Simulation summary

PBE0-D3(BJ) on r2SCAN+rVV10 geometries predicts that the reaction Si-O + H2S → Si-SH + H-O of one molecule with one Si-O bond in amorphous organosilicate dielectric (SiCOH) containing one -CH3 group per silicon atom (simulated as Si22C22O33H66) (one typical bond, r = 1.61 Å, θ(Si–O–Si) = 149°, nearest neighbors of attacked Si: 3 O and 1 C, of leaving O: 2 Si) (remark: the glass is a bond-switching model; a higher saddle may lie on the way) has a theoretical Γ-point band gap of the cell at the transition state of 6.54 eV.
PBE0-D3(BJ) on r2SCAN+rVV10 geometries gives the reaction Y-O + NH3 → Y-NH2 + H-O of one molecule with one Y-O bond in Y2Si2O7 in non-crystalline form (one representative site: d(Y–O) = 2.3 Å, attacked Y neighbors 7 O, leaving O neighbors 1 Si + 3 Y, ∠Y–O–X = 98°, 105°, 129° from this bond) (remark: a learned potential made the glass) a theoretical Eg (Γ point, unreacted cell without the molecule) of 6.71 eV and a theoretical cell bandgap at the Γ point with the molecule adjacent, prior to reaction of 6.77 eV.
r2SCAN+rVV10 gives the reaction Hf-O + NH3 → Hf-NH2 + H-O of one molecule with one Hf-O bond in Hf2Si2O5N2 in non-crystalline form (at one 1.89 Å bond picked as typical, with the attacked Hf bonded to 3 O and 2 N, and the leaving O to 1 Si and 1 Hf at an angle of 157° to the bond) (remark: a learned potential made the glass; the attacked bond doesn't fully break) a theoretical Γ-point band gap of the cell at the transition state of 2.81 eV and a theoretical cell bandgap at the Γ point after the reaction of 2.93 eV.
r2SCAN+rVV10 predicts that the reaction B-O + HBr → B-Br + H-O of one molecule with one B-O bond in BPSG dielectric containing three boron and two phosphorus atoms per 14 silicon atoms (represented by Si28B6P4O75) (for one 1.38 Å bond taken as typical, with O (linking 1 B and 1 P at 142°) displaced from the attacked B (3-fold coordinated by O)) (remark: the glass is a bond-switching model) has a theoretical Eg (Γ point, unreacted cell without the molecule) of 5.78 eV, a theoretical cell bandgap at the Γ point with the molecule adjacent, prior to reaction of 5.44 eV and a theoretical cell bandgap at the Γ point after the reaction of 5.37 eV.
PBE0-D3(BJ) on r2SCAN+rVV10 geometries gives the reaction Se-Se + HBr → Se-Br + H-Se of one molecule with one Se-Se bond in amorphous GeSe2 (at one 2.34 Å bond picked as typical, with the attacked Se bonded to 1 Se and 1 Ge, and the leaving Se to 1 Se and 1 Ge at an angle of 102° to the bond) (remark: a learned potential made the glass; the highest of 2 saddles; the attacked bond doesn't fully break) a theoretical Γ-point band gap of the cell at the transition state of 2.02 eV.
PBE0-D3(BJ) on r2SCAN+rVV10 geometries predicts that the reaction Si-N + HCl → Si-Cl + H-N of one molecule with one Si-N bond in amorphous hydrogenated silicon-rich nitride (SiN:H) with 13 atomic percent hydrogen (simulation cell Si52N56H16) (at one 1.73 Å bond picked as typical, with the attacked Si bonded to 1 H, 2 N and 1 Si, and the leaving N to 3 Si at angles of 108° and 127° to the bond) (remark: the glass is a bond-switching model) has a theoretical Eg (Γ point, unreacted cell without the molecule) of 3.99 eV and a theoretical cell bandgap at the Γ point with the molecule adjacent, prior to reaction of 3.97 eV.
PBE0-D3(BJ) on r2SCAN+rVV10 geometries predicts that the reaction La-O + HF → La-F + H-O of one molecule with one La-O bond in La2Hf2O7 in non-crystalline form (one representative site: d(La–O) = 2.58 Å, attacked La neighbors 9 O, leaving O neighbors 2 Hf + 2 La, ∠La–O–X = 92°, 98°, 140° from this bond) (remark: a learned potential made the glass; the molecule falls apart with no barrier; the attacked bond doesn't fully break) has a theoretical cell bandgap at the Γ point after the reaction of 5.89 eV.
PBE0-D3(BJ) on r2SCAN+rVV10 geometries gives the reaction Sn-O + HBr → Sn-Br + H-O of one molecule with one Sn-O bond in SnO2 in non-crystalline form (at a typical 2.05 Å bond making Sn–O–Sn angles of 102° and 130°, target Sn bonded to 6 O, leaving O to 3 Sn) (remark: a learned potential made the glass) a theoretical Eg (Γ point, unreacted cell without the molecule) of 3.08 eV, a theoretical cell bandgap at the Γ point with the molecule adjacent, prior to reaction of 2.52 eV, a theoretical Γ-point band gap of the cell at the transition state of 2.66 eV and a theoretical cell bandgap at the Γ point after the reaction of 2.81 eV.